N3≡Al• dangling bond near the Si₃N₄/polar Al₀.₂₅Ga₀.₇₅N interfaces, depth 0.7 Å in Al₀.₂₅Ga₀.₇₅N from interface 1 between metal-polar (0001) Al₀.₂₅Ga₀.₇₅N and Si₃N₄ by HSE06 (remark: one site in one model; one charge is only metastable; this method failed its lab check on Si and SiC) → vertical charge transition level above the Al₀.₂₅Ga₀.₇₅N VBM (charge -1 → 0) 3.36 eV, E_relax after vertical transition (-1 → 0) 0.65 eV, ΔQ (0/-1) 1.6 amu^½ Å
near-interfacial oxygen vacancy in the Al₂O₃/Al₀.₂₅Ga₀.₇₅N(0001) system, 3.9 Å into amorphous Al₂O₃ from interface 2 (N face, (000-1), of Al₀.₂₅Ga₀.₇₅N), site bonded to 4 Al by HSE06 (remark: one site in one model; one charge is only metastable; the glass itself may hold the carrier; a lower structure may be missing; this method missed its lab check; includes rebonding) → vertical charge transition level above the Al₀.₂₅Ga₀.₇₅N VBM (charge +1 → +2) 1.90 eV, E_relax after vertical transition (+1 → +2) 2.57 eV, ΔQ (+2/+1) 8.4 amu^½ Å